| compound | case | functional | remark | ΔΔE_ads vs. clean surface (positive = weaker binding) [eV] |
|---|---|---|---|---|
| Ru(Me-amd)2(CO)2 adsorbed on Ru(0001) precovered with 23.9 B per nm² | 1.59 nm² cell, Me-amd: N,N'-dimethylacetamidinate | r2SCAN+rVV10//rev-vdW-DF2 | the same calculation in rev-vdW-DF2 missed its lab check on clean surfaces; the surface itself rearranges; the search may have missed a lower arrangement of the layer; the clean surface was searched harder than the layer; it binds differently on the clean surface | 2.40 |
| CH₃OH on Rh(211) in the presence of preadsorbed acac (1.7 ligands/nm²) | 1.78 nm² cell, acac: acetylacetonate | optB88-vdW//rev-vdW-DF2 | the same calculation in rev-vdW-DF2 missed its lab check on clean surfaces; the clean surface's cell may differ in width | -0.26 |
| CH₃OH on Mo(321) in the presence of preadsorbed acac (1.8 ligands/nm²) | 1.67 nm² cell, acac: acetylacetonate | r2SCAN+rVV10//rev-vdW-DF2 | the same calculation in rev-vdW-DF2 missed its lab check on clean surfaces; the layer has a lower arrangement that the search missed; the clean surface's cell may differ in width | -0.04 |